{"compound": "(110)-oriented NbRh surface", "space_group": "P2₁/m, No. 11", "system": "9.5 Å thick film", "method": "r2SCAN meta-GGA", "surface energy [J/m2]": 2.34}
{"compound": "(100)-oriented Ga₃NAsSb surface", "space_group": "Imm2, No. 44", "system": "3.7 Å thick film", "method": "r2SCAN meta-GGA", "surface energy [J/m2]": 0.39}
{"compound": "(001)-oriented Ba₂Pb surface", "space_group": "Pnma, No. 62", "system": "5.3 Å thick film", "method": "r2SCAN meta-GGA", "surface energy [J/m2]": 0.50}
{"compound": "(100)-oriented Sc₃Pd₇ surface", "space_group": "C2/m, No. 12", "system": "14.1 Å thick film", "method": "HSE12s", "remark": "doubtful: it includes the strain energy of another functional's geometry", "surface energy [J/m2]": 1.47}
{"compound": "(010)-oriented K₂PdS₂ surface", "space_group": "Cmc2₁, No. 36", "system": "17.2 Å thick film", "method": "AM05", "remark": "doubtful: it includes the strain energy of another functional's geometry", "surface energy [J/m2]": 0.54}
{"compound": "(010)-oriented BaZnIn surface", "space_group": "C2/m, No. 12", "system": "7.5 Å thick film", "method": "PET-OMat-S (machine-learned potential)", "surface energy [J/m2]": 0.49}
{"compound": "(110)-oriented Ni₃In₄ surface", "space_group": "C2/m, No. 12", "system": "7.8 Å thick film", "method": "MACE-MPA-0 (machine-learned potential)", "surface energy [J/m2]": 0.94}
{"compound": "(100)-oriented Sc₂Zn surface", "space_group": "Pnma, No. 62", "system": "9.2 Å thick film", "method": "PET-OMAD-S (machine-learned potential)", "surface energy [J/m2]": 1.45}
{"compound": "(010)-oriented Ba₂SeTe surface", "space_group": "Pmmn, No. 59", "system": "16.9 Å thick film", "method": "SCAN+rVV10", "remark": "doubtful: it includes the strain energy of another functional's geometry", "surface energy [J/m2]": 0.37}
{"compound": "(110)-oriented Y₂CoZn surface", "space_group": "P4/mmm, No. 123", "system": "4.8 Å thick film", "method": "MACE-MPA-0 (machine-learned potential)", "surface energy [J/m2]": 0.90}
{"compound": "(001)-oriented TiCuSb surface", "space_group": "I4/mmm, No. 139", "system": "20.1 Å thick film", "method": "WC", "remark": "doubtful: it includes the strain energy of another functional's geometry", "surface energy [J/m2]": 0.92}
{"compound": "(010)-oriented Fe₅As surface", "space_group": "Cmmm, No. 65", "system": "5.9 Å thick film", "method": "HSE12s", "remark": "doubtful: it includes the strain energy of another functional's geometry", "surface energy [J/m2]": 2.19}
{"compound": "(100)-oriented La₆ZnIn surface", "space_group": "I4/mmm, No. 139", "system": "13.2 Å thick film", "method": "r2SCAN meta-GGA", "surface energy [J/m2]": 0.69}
{"compound": "(101̄0)-oriented Sr₆AlSb₂ surface", "space_group": "P6̄2m, No. 189", "system": "14.9 Å thick film", "method": "r2SCAN meta-GGA", "remark": "doubtful: it includes the strain energy of another functional's geometry", "surface energy [J/m2]": 0.39}
{"compound": "Zr3CoBi", "space_group": "P21/m", "system": "(100) surface, 13.5 Å film", "method": "MACE-MPA-0 (machine-learned potential)", "surface energy [J/m2]": 0.88}
{"compound": "(110)-oriented Zr₂AuZn surface", "space_group": "P4/mmm, No. 123", "system": "8.7 Å thick film", "method": "HSE06 hybrid DFT", "remark": "doubtful: it includes the strain energy of another functional's geometry", "surface energy [J/m2]": 1.59}